{"formula": "the product complex of the gas-phase abstraction TiCl4 + CH3 → TiCl3 + CH3Cl", "case": "doublet", "xc": "ωB97X-D3(BJ)", "Ti-Cl distance (bond that the reaction breaks) [Å]": 2.45, "Ti-Cl Mayer bond order (bond that the reaction breaks)": 0.46, "C-Cl distance (bond that the reaction forms) [Å]": 1.79, "C-Cl Mayer bond order (bond that the reaction forms)": 0.89}
{"formula": "gaseous TiCl3(NH3)⁺", "case": "singlet, cation of: amminetrichlorotitanium", "xc": "ωB97X-D3(BJ)", "Ti-Cl distance (center to ligand) [Å]": 2.119, "Ti-N distance [Å]": 2.109, "Cl-Ti-Cl angle [degrees]": 114, "Cl-Ti-N angle [degrees]": 104}